Calculated properties

formula & symmetry & system & method & remark & result & observed \\
\hline
GaOSc$_{3}$ & P6$_{3}$/mmc & - & PBEsol & - & elastic stiffness coefficient c$_{44}$ 53.24 GPa; polycrystalline Poisson's ratio ν (Hill average) 0.226; speed of sound (longitudinal, polycrystalline) 6.378 km s⁻¹; speed of sound (shear waves, polycrystal) 3.793 km s⁻¹; Debye temperature from elastic constants 494.6 K & - \\
C$_{3}$HfNb$_{2}$ & P$\bar{3}$m1 & - & HSE06 & - & mean density of states in a window of roughly ±0.4 eV centred on E$_{F}$ 0.225 states/eV per atom & - \\
As$_{3}$Hf$_{2}$S & P4mm & - & MACE-MPA-0 (machine-learned potential) & without LO-TO splitting & highest optical phonon frequency at Γ 202 cm⁻¹ & - \\
LiIrSe2 & R-3m & -1.5% biaxial strain in the (11-20) plane & PBEsol & without LO-TO splitting & highest optical phonon frequency at Γ 218 cm⁻¹ & - \\
HfO$_{2}$ & P4$_{2}$/nmc & under uniaxial strain of +4.5% in the [001] direction & DD-RSH-CAM & - & calculated VBM–CBM gap 7.43 eV & unstrained HfO2 (phase not stated): band gap = 5.6 eV \\
CoF$_{6}$Rh & R$\bar{3}$ & - & r2SCAN-L & - & mean density of states in a window of roughly ±0.2 eV centred on E$_{F}$ 0.689 states/eV per atom; electron spin polarization in an energy window around E$_{F}$ -82.89 %; largest on-site spin moment 2.894 Bohr magnetons & - \\
CaS$_{3}$ & P$\bar{4}$2$_{1}$m & - & LDA & - & E$_{f}$ -1.16 eV atom⁻¹ & - \\
NaBa2AgBr6 & R3 & at 2 GPa & PBEsol & without LO-TO splitting & highest optical phonon frequency at Γ 222 cm⁻¹ & - \\
Na3LiSr2O4 & Cm & - & PBEsol & - & E$_{f}$ -1.90 eV atom⁻¹ & - \\
InAlGa2P2Bi2 & Amm2, no. 38 & - & HSE06 & - & mean density of states in a window of roughly ±0.4 eV centred on E$_{F}$ 0.042 states/eV per atom; Hill-averaged shear modulus G$_{H}$ 32.07 GPa; isotropic Young's modulus in the Voigt–Reuss–Hill (VRH) scheme 81.04 GPa; maximum phonon frequency at Γ (simulation cell) 353.3 cm⁻¹; E$_{mix}$ (ref. InGa$_{3}$P$_{2}$Bi$_{2}$ and InAl$_{3}$P$_{2}$Bi$_{2}$, both Amm2) 2.176 meV atom⁻¹; polycrystalline Poisson's ratio ν (Hill average) 0.264 & - \\
AuCs$_{2}$I & P4/mmm & - & r2SCAN+D3(BJ) & - & calculated smallest valence-to-conduction band gap at the same k-point 3.100 eV & - \\
Mo$_{3}$N$_{4}$V$_{3}$ & P4mm & - & HSE06 & - & mean density of states in a window of roughly ±0.2 eV centred on E$_{F}$ 0.302 states/eV per atom & - \\